DFT results

| Crystal | Space group | Method | Lightness in the CIE L*a*b* color space | a* (CIELAB colour) | CIELAB b* | CIELAB chroma C* |
|---|---|---|---|---|---|---|
| Y2Au6In | P-3m1 | r²SCAN | 86 | -4 | 9 | 10 |
| BaPt3In4 | P4/mmm | r²SCAN | 79 | 4 | 5 | 6 |
| MoNi9Ga2 | P4/mmm | r²SCAN | 85 | 1 | 2 | 2 |
| La4Y3S8 | C2/m | r2SCAN+rVV10 | 41 | 26 | 8 | 27 |
| Ti2PtAuAl2 | P-6m2 | r²SCAN | 77 | 0.00 | 6 | 6 |
| Mg2Ni2In | Immm | r²SCAN | 78 | 2 | 5 | 5 |
| Zr4RhZn | I422 | r²SCAN | 80 | 1 | 3 | 3 |
| Ti4MnCo5 | P4/mmm | r²SCAN | 77 | 0.00 | -4 | 4 |
| La2PdGa2 | C2/m | r²SCAN | 76 | -1 | 4 | 4 |
| Ti2Ta2C3 | C2/m | r²SCAN | 76 | 0.00 | 4 | 4 |
| Nb2CrMn | P4/mmm | r²SCAN | 82 | -2 | 0.00 | 2 |
| MoNi9Ge2 | P4/mmm | r²SCAN | 84 | 0.00 | 3 | 3 |
| LaRuIrP2 | P4/nmm | r²SCAN | 71 | -2 | -2 | 3 |
| Sr2RhCu3Ga4 | P-4m2 | r²SCAN | 85 | 3 | 6 | 7 |
| MgPd2As | Cmcm | r²SCAN | 76 | 3 | 6 | 7 |
| Mn2Pd6B | Fm-3m | r²SCAN | 83 | -1 | 3 | 3 |
| Tm5Si3C | P63/mcm | r²SCAN | 73 | -4 | -2 | 4 |
| La2NiGa2 | C2/m | r²SCAN | 77 | 1 | -1 | 1 |
| LaSc5Sb6 | C2/m | r2SCAN+rVV10 | 72 | 0.00 | 0.00 | 0.00 |
| Ta2GaB | P63/mmc | r²SCAN | 74 | 1 | 4 | 4 |
| Sc6InSn | P4/mmm | r²SCAN | 75 | 0.00 | 9 | 9 |
| YZr2Cu6 | P6/mmm | r²SCAN | 83 | 6 | 13 | 14 |
| Ba2Ru2Ge2C | C2/m | r²SCAN | 68 | 0.00 | -1 | 1 |
| Hf2NiGa3 | Cm | r²SCAN | 74 | 1 | 0.00 | 1 |